PdSe [P63/mmc] (+2% uniaxial strain along [0001]) was studied in r²SCAN, where its a-axis length equals 3.804 angstrom, its lattice parameter c equals 5.907 angstrom, its crystal density equals 8.319 g/cm^3, its mean nearest-neighbor separation equals 2.646 angstrom, its distance from palladium to the closest atom in its first coordination shell equals 2.646 angstrom and its d_max from Pd to its first coordination shell equals 2.954 angstrom. Experimentally, unstrained PdSe (P42/m) has a density of 7.8 g/cm³.

SnSiO3 [Cm] was studied in SevenNet-l3i5+D3(BJ) (machine-learned potential), where its formation energy per atom equals -2.02 eV/atom.

Within PBE, Hg2ZnCd3SSe5 [P3m1] is found to have a formation energy per atom of -0.47 eV/atom.

Within PBE, spinel ZnIn2O4 is found to have a calculated min. direct gap of 1.321 eV.

Within r²SCAN, ordered SrPd2AsSb0.5P0.5 [P4mm] (biaxially strained by +0.8% in the (100) plane) is found to have a lattice parameter c of 10.59 angstrom, a crystal density of 7.327 g/cm^3, a mean nearest-neighbor separation of 2.685 angstrom, a distance from antimony to the closest atom in its first coordination shell of 2.661 angstrom, a d_max from Sb to its first coordination shell of 2.760 angstrom and an out-of-plane strain normal to (100) of -0.622 %.

Within PBEsol, W3MoO12 [P4] (-3% biaxial strain in the (100) plane, other dimensions held) is found to have a mean nearest-neighbor separation of 1.817 angstrom, a distance from molybdenum to the closest atom in its first coordination shell of 1.733 angstrom and a d_max from Mo to its first coordination shell of 1.893 angstrom.

ordered Sn0.5Si0.5O2 [Cc] was studied in PBEsol, where its formation energy per atom equals -2.10 eV/atom.

Within EAM (force field), FePtNi [P3m1] is found to have a modulus of rigidity (Hill average) of 47.60 GPa, an E_VRH of 130.6 GPa, a C11 of 272.6 GPa, a C12 of 147.2 GPa, a C13 of 109.0 GPa and a C33 of 261.2 GPa.

Within LDA, ordered ZrGe0.5Si0.5O4 [I-4] is found to have a calculated band gap of 4.14 eV.

Within PET-OMat-S+D3(BJ) (machine-learned potential), ordered Ge1.5Si1.5N4 [R-3m] is found to have a modulus of rigidity (Hill average) of 207.6 GPa, an E_VRH of 494.2 GPa, a C11 of 585.7 GPa, a C12 of 131.2 GPa, a C13 of 81.94 GPa and a C33 of 630.7 GPa.

Within r²SCAN, TaSi4C5 [P3m1] is found to have a formation energy per atom of -0.18 eV/atom.

Within EAM (force field), CoPdNi2 [Pmm2] (biaxially strained by +2.4% in the (010) plane, cell otherwise fixed) is found to have an energy relative to the unstrained structure of 14.69 meV per atom and an average in-plane normal stress (+ tensile, − compressive) of 7.525 GPa.

PbHgSSe [P4/mmm] was studied in MACE-MPA-0 (machine-learned potential), where its C44 equals 14.88 GPa, its isotropic Poisson ratio (VRH) equals 0.304, its speed of sound (longitudinal, polycrystalline) equals 2.900 km s⁻¹, its transverse wave speed cT in a polycrystalline solid equals 1.538 km s⁻¹ and its Debye temperature from elastic wave velocities equals 172.5 K.

Ba2NiMoSe6 [Fm-3m] was studied in SevenNet-0 (machine-learned potential), where its volume per atom equals 25.9 Å³/atom.

ordered Hg0.5Mg0.25Zn0.25S [P3m1] (ordered P3m1 structure with 30% unlike-atom pairs) was studied in PET-MAD-S 1.6+D3(BJ) (machine-learned potential), where its formation energy per atom equals -0.80 eV/atom.

Within LDA, PtSSe [Cm] (Cm ordering) is found to have a density of states N(E) averaged over approximately EF ± 0.4 eV of 0.206 states/eV per atom.